La3CoBi (#166), ruthenium substitutional on cobalt, site fraction 1/7 by r2SCAN+rVV10 → substitution energy -0.5 eV
Ba4Mg3Ag(110) (#123), d_slab = 5.9 Å by DFT (PBEsol) → D(E) averaged from about 0.2 eV below to about 0.2 eV above EF 1.182 states/eV per atom
TiW2 (#227), zirconium substitutional on titanium, site fraction 1/8 by DFT (PBEsol) → D(E) averaged from about 0.4 eV below to about 0.4 eV above EF 0.524 states/eV per atom
GdSiO (#12) by HSE06 hybrid DFT → calculated largest eigenvalue gap in the neighborhood of the Fermi level 1.100 eV, calculated energy of the lowest unoccupied state relative to the highest occupied state 1.100 eV, maximum spin magnetic moment on a single atom 6.927 μB
Hf5Ru6Sn (#71), neutral vacancy on the ruthenium sublattice (14-fold site), 24-atom host supercell, chemical potentials taken from the elemental phases by BEEF-vdW (remark: doubtful: it includes the strain energy of another functional's geometry) → E_form 2.1 eV
HfNi3Ge2(10-10) (#194), d_slab = 7.0 Å by DFT (PBEsol) → calculated bandgap energy 0.0 eV
FeSi-type PdAl, magnesium substitutional on aluminum, site fraction 1/16 by DFT (PBEsol) → D(E) averaged from about 0.4 eV below to about 0.4 eV above EF 0.302 states/eV per atom
TaSn2S2Se4 (#156), neutral vacancy on the selenium sublattice (site 3 of 4), 36-atom host supercell, chemical potentials taken from the elemental phases by vdW-DF-cx (remark: doubtful: it includes the strain energy of another functional's geometry) → E_form 1.3 eV
Bi2PoSe2 (#160), nanosheet, 1-layer slab by HSE06+D3(BJ) → calculated bandgap energy 1.2 eV
PtAl3(100) (#62), d_slab = 13.7 Å by HSE12s → E_vac − EF 4.3 eV
MnFeAs (#216) by PBEsol+DMFT → max. long-lived d moment (PM state) 2.432 μB, max. d-shell μ_inst 2.929 μB
MnAl (manganese aluminum) (#123) by r2SCAN meta-GGA → D(E) averaged from about 0.4 eV below to about 0.4 eV above EF 0.504 states/eV per atom, DOS spin polarization near EF -44.48 %, maximum spin magnetic moment on a single atom 2.640 μB [expt.: MnAl (τ, P4/mmm): ordered moment = 1.94 μB (for Mn)]